DFT results

Q: What does DFT (PBEsol) give for ordered Rb$_{0.5}$Cs$_{0.5}$ZnAs (P$\bar{3}$m1)?
A: The highest phonon frequency at q = 0 for the cell used in the calculation is 234.4 cm⁻¹.

Task: estimate the DFT (r2SCAN) result for Ag$_{2}$HgGeTe$_{2}$S$_{2}$ (C2).
Answer: highest phonon frequency at q = 0 for the cell used in the calculation 355.6 cm⁻¹ and enthalpy of mixing ΔH$_{mix}$ from the I$\bar{4}$2m end members Ag$_{2}$HgGeS$_{4}$ and Ag$_{2}$HgGeTe$_{4}$ 10.75 meV atom⁻¹

Q: What does DFT (r2SCAN) give for MgCd$_{2}$Se$_{3}$ (Cmc2$_{1}$)?
A: The highest phonon frequency at q = 0 for the cell used in the calculation is 280.1 cm⁻¹ and the enthalpy of mixing ΔH$_{mix}$ from the P63mc end members CdSe and MgSe is 1.409 meV atom⁻¹.

Task: estimate the DFT (r2SCAN) result for ordered MgSe$_{0.125}$S$_{0.125}$Te$_{0.75}$ (Pm).
Answer: highest phonon frequency at q = 0 for the cell used in the calculation 313.1 cm⁻¹ and enthalpy of mixing ΔH$_{mix}$ from the Pmn21 end members Mg$_{4}$STe$_{3}$ and Mg$_{4}$SeTe$_{3}$ 0.764 meV atom⁻¹